At the LDA level, neutral H in an interstitial position (H_i) in columbium carbide (NbC) (space group No. 216) (32-site supercell, μ_C at the C-rich limit) (remark: doubtful: it includes the strain energy of another functional's geometry) shows a defect formation energy of -0.48 eV.
At the GGA-PBE level, a neutral Ba vacancy in tetragonal BaTiO3 (space group P4mm) (under -1% of biaxial strain in the (001) plane, 40-atom cell, from the pure elements) shows a defect formation energy of 8.13 eV.
At the LDA level, neutral Li in an interstitial position (Li_i) in Sc3In4GaBAl3N12 (space group No. 143) (24-atom supercell, referenced to the pure elements) shows a defect formation energy of 0.77 eV.
According to LDA, a neutral C vacancy defect (VC) in zincblende carborundum (54-site supercell, μ_Si at the Si-rich limit) has a defect formation energy of 3.81 eV.
According to rVV10, a neutral Sn vacancy defect (VSn) in tin(II) oxide (SnO) (space group No. 31) (+2.4% biaxial (010) strain, 32-atom supercell, Sn-rich conditions) has a defect formation energy of 3.52 eV.
According to MACE-MPA-0 (machine-learned potential), a neutral Ta vacancy defect (VTa) in WTaS4 (space group No. 187) (24-atom supercell, referenced to the pure elements) (remark: doubtful: it includes the strain energy of another functional's geometry) has a defect formation energy of 5.45 eV.
According to rSCAN, a neutral Al-on-B antisite in AlB2N3 (space group Cm) (36-atom cell, from the pure elements) (remark: doubtful: it includes the strain energy of another functional's geometry) has a defect formation energy of 0.93 eV.
At the GGA-PBEsol level, a neutral Si vacancy in LuScSi2O7 (space group C2) (33-atom cell, from the pure elements) shows a defect formation energy of 15.85 eV.
According to r²SCAN, a neutral O vacancy defect (VO) (site 5 of 7) in Pb4Ti2Sb2O13 (space group No. 44) (42-atom supercell, referenced to the pure elements) (remark: doubtful: it includes the strain energy of another functional's geometry) has a defect formation energy of 3.42 eV.
According to LDA, a neutral Si-on-Ge antisite (next to 1 Pb and 3 Si) in PbSiGe2 (space group P3m1) (32-atom cell, from the pure elements) (remark: doubtful: it includes the strain energy of another functional's geometry) has a defect formation energy of 0.20 eV.
At the SevenNet-l3i5 (machine-learned potential) level, neutral F in an interstitial position (F_i) in MgZnO2 (space group No. 123) (32-atom supercell, referenced to the pure elements) shows a defect formation energy of 0.96 eV.
According to GGA-PBEsol, a neutral La-on-Zn antisite (LaZn) in La2Pd2ZnSn (space group No. 7) (24-atom supercell, referenced to the pure elements) has a defect formation energy of 0.63 eV.
At the MACE-MPA-0 (machine-learned potential) level, a neutral Mg self-interstitial (Mg_i) in MgCdSn2O6 (space group No. 146) (40-atom supercell, referenced to the pure elements) shows a defect formation energy of -0.74 eV.
According to GGA-PBEsol, a neutral Ce vacancy defect (VCe) in cubic Laves phase cerium dialuminide (24-site supercell, μ_Ce at the Ce-rich limit) has a defect formation energy of 2.16 eV.
According to GGA-PBE, a neutral Al vacancy in Ga2AlPAs2 (space group I-4m2) (under +2% of biaxial strain in the (001) plane (on the ordered crystal's own axes), 30-atom cell, from the pure elements) has a defect formation energy of 3.92 eV.
At the r²SCAN level, a neutral Se vacancy defect (Va_Se) (next to 3 Mo) in MoVS2Se2 (space group No. 156) (24-atom supercell, referenced to the pure elements) (remark: doubtful: it includes the strain energy of another functional's geometry) shows a defect formation energy of 2.49 eV.
According to SevenNet-0+D3(BJ) (machine-learned potential), a neutral Bi-on-Sb antisite (BiSb) (site 1 of 3) in BiSb3Te6 (space group No. 8) (30-atom supercell, referenced to the pure elements) has a defect formation energy of -0.24 eV.
At the GGA-PBE level, a neutral Sn vacancy (4-fold site) in ZrTiPt2Sn2 (space group R3m) (24-atom cell, from the pure elements) shows a defect formation energy of 3.89 eV.
At the MS2 level, a neutral Ge vacancy (site 6 of 6) in Ge3C (space group P3m1) (32-atom cell, Ge-rich) (remark: doubtful: it includes the strain energy of another functional's geometry) shows a defect formation energy of -0.14 eV.
At the PET-OMat-S (machine-learned potential) level, a neutral Al-on-Sc antisite (AlSc) (site 1 of 2) in Sc4AlInN6 (space group No. 65) (24-atom supercell, referenced to the pure elements) shows a defect formation energy of 1.93 eV.
According to optB88-vdW, a neutral Sb-on-Ge antisite in a sheet of GeSb2Se2Te2 (28-atom cell, from the pure elements) (remark: doubtful: it includes the strain energy of another functional's geometry) has a defect formation energy of 0.19 eV.
According to LDA, a neutral Mg vacancy defect (VMg) in MgHgSe2 (space group No. 8) (+2% biaxial strain in the (10-10) plane (cubic {211}), 36-atom supercell, referenced to the pure elements) has a defect formation energy of 4.54 eV.
At the r²SCAN level, a neutral F vacancy defect (VF) (next to 6 Cs) in Cs3RbF4 (space group No. 221) (32-atom supercell, referenced to the pure elements) shows a defect formation energy of 6.36 eV.
According to MACE-MPA-0 (machine-learned potential), a neutral O vacancy defect (VO) (site 1 of 2) in Mg2GeSiO6 (space group No. 146) (40-atom supercell, referenced to the pure elements) has a defect formation energy of 6.55 eV.